First-principles data

Crystal	System	Theory	Remark	Result
nitrogen on the oxygen site with added hydrogen near the interface of a-Al2O3 on a-In3GaZn2O8	0.1 Å into the amorphous In3GaZn2O8 from interface 1	TASK	one site in one model; one charge is only metastable; the glass itself may hold the carrier; the passivant doesn't stay bonded at the defect; includes a wider rearrangement of the stack; an unsure charge correction; its depth differs with its charge; the same calculation in HSE06 missed its lab check	E(+6/+5) − EV, with EV of amorphous In3GaZn2O8 -0.32 eV
Ga_Hf near the a-HfO2/a-In3GaZn2O8 interface	1.9 Å into the amorphous HfO2 from interface 1, at a site bonded to 8 O	TASK	one site in one model; one charge is only metastable; the same calculation in HSE06 missed its lab check	E(0/-1) − EV, with EV of amorphous In3GaZn2O8 -0.06 eV